Computed values

| crystal | symmetry | theory | remark | net magnetic moment [μB per atom] |
|---|---|---|---|---|
| IrSbTe | P2$_1$3 | r²SCAN+D4 | - | 0.0 |
| CsZr2Ti3NbO13 | P21/m | DFT-HSE06 | - | 0.0 |
| Ni$_4$MnO$_5$ | R$\bar{3}$m | r²SCAN+U | - | 0.0 |
| Sc2Au3Sb3 | Imm2 | DFT-r2SCAN | - | 0.0 |
| ScNbSe$_2$ | P$\bar{6}$m2 | DFT-r2SCAN | - | 0.0 |
| NaYPt$_2$ | Fm$\bar{3}$m | DFT-r2SCAN | - | 0.0 |
| Fe$_2$TiO$_5$ | Cmc2$_1$ | r²SCAN+U | - | 0.0 |
| Li$_2$Bi$_2$Nb$_2$O$_9$ | P$\bar{3}$c1 | HSEsol | - | 0.0 |
| Ge$_3$Te$_2$O$_{12}$ | R$\bar{3}$ | DFT-r2SCAN | - | 0.0 |
| Nb6PtAl | Pm-3 | DFT-r2SCAN | the magnetic order is undecided | 0.1 |
| CoGeTe | Pbca | r²SCAN+rVV10 | - | 0.0 |
| Li$_6$Os$_8$Rh$_7$ | P$\bar{3}$m1 | DFT-r2SCAN | the magnetic order is undecided | 0.0 |